{"formula": "Sn5Si4Ge", "sg": "Cm", "xc": "optB88-vdW", "N(E) within ~0.4 eV of EF [states/eV per atom]": 0.097}
{"formula": "tetragonal Co₃NiAl₄", "sg": "No. 123", "case": "neutral vacant Al site (next to 8 Co), 32-site supercell", "xc": "PBEsol+U", "N(E) within ~0.4 eV of EF [states/eV per atom]": 0.366, "spin polarisation near the Fermi level [%]": -20.42, "maximum local spin moment [μB]": 1.438}
{"formula": "tetragonal La₂AgZn₄Ge₃", "sg": "No. 115", "case": "neutral vacant Zn site (site 3 of 3), 30-site supercell", "xc": "r²SCAN+SOC", "N(E) within ~0.4 eV of EF [states/eV per atom]": 0.334}
{"formula": "cubic SrYIr₄", "sg": "No. 216", "case": "Ba at the Sr position, substituted fraction x = 1/4", "xc": "HSE06", "N(E) within ~0.4 eV of EF [states/eV per atom]": 0.575}